| crystal | symmetry | case | functional | remark | result |
|---|---|---|---|---|---|
| periclase (MgO) | - | Rh_Mg center, in its lowest form at each charge | HSE06 hybrid DFT | not checked against measurements | relaxation volume ΔV_rel of the 0 charge state 3.7 Å^3 |
| monoclinic HfO2 | - | (La_Hf + Nb_Hf) complex, charge +1, spin 1/2, about C1 symmetry, nucleus: O with 1 O at 2.09 Å and 4 Hf at 2.20 to 2.50 Å, with the most spin | DD-PBE0 on HSE06 geometries | - | isotropic hyperfine interaction with the oxygen-17 nucleus -71.3 MHz; ¹⁷O anisotropic HFCC A_aniso (A∥ = A_iso + 2A_aniso) -76.7 MHz; ¹⁷O nuclear quadrupole coupling e²Qq/h -7.26 MHz; net spin within the atom's Voronoi cell 0.470 electrons |
| wurtzite AlN | P63mc | Be on Al's site next to Si on Al's site, charge +1, spin 1/2, about Cs symmetry, nucleus: N with 4 Al at 1.89 Å, 2.89 Å from the atom with the most spin | r²SCAN on HSE06 geometries | in a test radical the isotropic part was over 25% off the all-electron value | a_iso(¹⁴N) 4.55 MHz; axial part b of the ¹⁴N hyperfine interaction (A∥ = a_iso + 2b) 2.88 MHz |
| 4H-SiC | - | (Al_Si + O_C) complex, 4H polytype, charge 0, spin 1/2, on the hexagonal site of C and the quasi-cubic site of Si, about C1 symmetry, nucleus: Al with 1 O at 1.94 Å and 3 C at 1.95 to 1.97 Å, part of the defect, 3.31 Å from the atom with the most spin | HSE06 hybrid DFT | the isotropic part lacks core polarization | a_iso(²⁷Al) 1.15 MHz; axial part b of the aluminum-27 hyperfine interaction (A∥ = A_iso + 2b) 1.73 MHz |
| bare W(110) | - | C atom (in C2H6N; bonded to 3 H and N; one of 2 alike) of the adsorbed product of the step Ta(NMe2)5 → Ta(NMe2)4* + NMe2*, coverage 0.88 per nm² | PBEsol ΔSCF on r²SCAN+rVV10 geometries | its lab check passed, but had no case like this; the product may have lower forms | C 1s BE (vs. EF, one-point calibration to experiment) 285.50 eV |
| In adatom on single-layer 1T-ZrS2 | - | - | transition-state theory on HSE06//r²SCAN+rVV10 with r²SCAN+rVV10's prefactor | the same calculation in r2SCAN+rVV10 missed its lab check on barriers; the program warned about an electronic state; may depend on the cell and k-mesh | single-path hopping rate in the most favourable direction at 25 °C 2.6e+10 s⁻¹; single-path hopping rate in the most favourable direction at 100 °C 5.5e+10 s⁻¹ |
| MgZnO2 | Pmc21 | N on O's site, an ordered alloy, on the 2a site with 2 Mg + 2 Zn neighbours at a mean 1.98 Å | r²SCAN with HSE06 band edges | such peaks were too low in GaN; this method missed its lab check on levels | peak emission energy Eem for hole capture at charge -1 (if radiative) 1.69 eV |
| aq. ClO⁻ oxidation of SiF3-SiH3 (Si-Si bond, Si cluster model) | - | 3 further explicit waters, etchant at 1 mol/L, an alternative to the lowest path found, multistep oxidation | PBE0-D3(BJ)/SMD//B3LYP-D4 | this method missed its lab check; rough, as a constrained structure stands in for a saddle; only the oxidant's O transfer was searched, and its Cl transfer may be much faster | free energy of activation ΔG_act (25 °C, max. rise from reactants or any prior minimum) 59.5 kJ/mol |
| decomposition of SiBr2I* into SiBrI* and Br* over the Mo/Si-terminated (110) facet of MoSi2 in its tetragonal phase | - | - | rev-vdW-DF2 | not checked against measurements | reaction energy for separately adsorbed reactants and products -0.29 eV |
| adsorbate-free AlSb(110) | - | reaction CCl4(g) → CCl3* + Cl* (dissociative adsorption; CCl3 goes to the Sb atom and Cl to the Al atom) at two bonded surface atoms (bare Al and bare Sb), 1.61 nm² cell | r²SCAN+rVV10 | - | C-Sb bond length of the newly formed bond in the product 2.24 Å; Cl-Al bond length of the newly formed bond in the product 2.13 Å |
| Nb3B4 | Immm, no. 71 | - | RPBE + Boltzmann transport | the same calculation in r2SCAN missed its lab check | electron mean free path in the a direction at 295 K, as the ρλ product over the electron-phonon resistivity 10.6 nm; phonon-limited electron mean free path at 295 K along the b axis, calculated as ρλ divided by the phonon-limited resistivity 10.0 nm; c-axis electron mean free path at 295 K, ρλ/ρph 10.6 nm; current-weighted electron mean free path along the a axis at 295 K 11.3 nm; current-weighted average electronic mean free path in the b direction at 295 K 10.9 nm; current-weighted electron MFP along c at 295 K 11.2 nm |
| WS2 | - | struck S lattice atom, 2H polytype, bonded to 3 W, 150-atom cell at 0 K, at r2SCAN+rVV10's lattice, kicked along [-0.18 -0.82 1 0.12], 50° from pointing at a bonded neighbour, on a line that passes 0.8 Å from the W atom 3.9 Å ahead, one trajectory after a recoil of 11.9 eV | r²SCAN molecular dynamics | - | displacement of the primary knock-on atom from its lattice site at 3.98 fs 0.33 Å; displacement of the primary knock-on atom from its lattice site at 5.36 fs 0.44 Å; displacement of the primary knock-on atom from its lattice site at 8.24 fs 0.67 Å; displacement of the primary knock-on atom from its lattice site at 13.16 fs 0.99 Å; displacement of the primary knock-on atom from its lattice site at 19.18 fs 1.30 Å; displacement of the primary knock-on atom from its lattice site at 26.4 fs 1.57 Å |
| SiO2 | P41212 | α-cristobalite structure, in tension along [100], other stresses relaxed | r2SCAN meta-GGA | this method missed its lab check | ideal tensile strength (ITS, first local maximum in true stress) 50.1 GPa; normalised ideal strength σid/E 0.855 |
| β-Si3N4(0001) surface with 6.0 NH2 groups and 6.0 NH groups per nm² | - | etch step (*N)2(*NH)Ti(NH2) + HCl(g) → (*N)2(*NH)TiCl + NH3(g) (HCl replacing NH2; Ti in place of the reacting Si atom), 1.50 nm² cell | HSE06-D3(BJ)//r²SCAN+rVV10 with a CCSD(T) cluster correction | not checked against measurements | E(adsorbed products) − E(separated reactants) -1.44 eV |
| gas-phase ligand exchange between RuHF4 and BH3 to form RuH2F3 and BH2F | - | - | ωB97M-V on a saddle from the learned potential OrbMol-v2 | not checked against measurements; DFT didn't confirm this saddle | transition-state electronic energy relative to the separated reactants (doublet path, step 2 of 2) -35.0 kJ/mol |
| the aqueous cleavage of the Si-O bond of SiF3-OSiH3 (a cluster model of SiO2) by HF | - | 4 further explicit waters, etchant at 1 mol/L, associative path | PBE0-D3(BJ)/SMD//B3LYP-D4 | this method missed its lab check | product-complex free energy at 25 °C, referenced to the free reactants 6.1 kJ/mol |